* a free-standing (001) film of 6 cation layers cut from polar orthorhombic (Pca21) ZrO2, polar axis c, 1×2 cell, with 3 × (OH⁻ added on the positive face and H⁺ added on the negative face) per 53 Å² cell: one-shot HSE06 on r2SCAN+rVV10 orbitals and geometries (remark: not checked against measurements; includes the effect of the field from its faces' net charge; rough, as the bare film leaves this phase) E(products) − E(reactants) per pair of charges put on the faces when the bare slab takes up H2O -1.575 eV
* freestanding (011)-oriented Hf0.5Zr0.5O2 thin film 8 cation layers thick, cut from the ferroelectric orthorhombic Pca2_1 phase, polar axis c, Hf and Zr in alternate planes, with 3 HCl taken up on each face per 37 Å² cell: LDA on r2SCAN+rVV10 geometries (remark: not checked against measurements; includes the effect of the field from its faces' net charge; it may have no barrier to the lower form; rough, as the bare film leaves this phase; only metastable) average adsorption energy E_ads per HCl molecule, referenced to the clean slab (negative if favourable) -1.392 eV